Calculated properties

Calculations on calcium nickel arsenide (CaNi2As2) (P4/nmm) (-1.5% isotropic strain within the (001) plane) with r2SCAN yield an energy relative to the unstrained cell of 3.902 meV/atom and a mean in-plane stress, positive in tension of -2.361 GPa.